Calculated properties

Crystal	System	Method	Remark	Work function of the adsorbate-covered surface [eV]
clean C54-TiSi2(001) slab	reacted SiI4 (split into Si (on Si and Ti) and 4 × I (on Ti)), coverage 0.64 per nm²	r²SCAN on r²SCAN+rVV10 geometries	the thin slab distorts; the surface is metastable, as it has a lower form; other products may be lower	4.98
bare Mo(110)	reacted SiH2(NHtBu)2 (split into C8H21N2Si (on Mo) and H (on Mo)), coverage 0.65 per nm²	r²SCAN on r²SCAN+rVV10 geometries	other products may be lower	3.47
clean Al(111)	intact adsorbed HCOOH, coverage 0.91 per nm²	r²SCAN on r²SCAN+rVV10 geometries	-	3.85
clean Ta(110)	adsorbed product of the step SiH2Cl2 → SiH2Cl* + Cl*, coverage 0.81 per nm²	r²SCAN on r²SCAN+rVV10 geometries	the product may have lower forms	4.87
clean Cu(100)	adsorbed product of the step WCl5 → WCl4* + Cl*, coverage 0.99 per nm²	r²SCAN on r²SCAN+rVV10 geometries	may be in another magnetic state; the product may have lower forms	4.82
clean Co(0001)	adsorbed product of the step SiCl4 → SiCl3* + Cl*, coverage 1.19 per nm²	r²SCAN on r²SCAN+rVV10 geometries	the product may have lower forms	5.19
TiN(111), with a full layer of NH in the places of the next N	intact adsorbed AlMe2Cl, coverage 1.08 per nm²	r²SCAN on r²SCAN+rVV10 geometries	an idealized termination; a bond of the surface opens	4.42
half-monolayer (2×1) phase of O in triply coordinated sites on W(110)	adsorbed product of the step InMe3 → InMe2* + Me*, coverage 0.88 per nm²	r²SCAN on r²SCAN+rVV10 geometries	the product may have lower forms	4.53
clean Pt(111)	adsorbed product of the step MoOCl4 → MoOCl3* + Cl*, coverage 0.94 per nm²	r²SCAN on r²SCAN+rVV10 geometries	the program warned about the relaxation's electronic state; the product may have lower forms	5.95
bare CoSi2(111), ending in a Si-Co-Si trilayer	intact adsorbed WCl5, coverage 0.91 per nm²	r²SCAN on r²SCAN+rVV10 geometries	may be in another magnetic state; at best metastable, as a reacted form is lower	5.57
NiSi(010) (clean surface, Pnma indexing, b = shortest axis)	reacted TiBr4 (split into Br3Ti (on Ni and Si) and Br (on Si)), coverage 0.89 per nm²	r²SCAN on r²SCAN+rVV10 geometries	the thin slab distorts; the surface is metastable, as it has a lower form; other products may be lower	4.86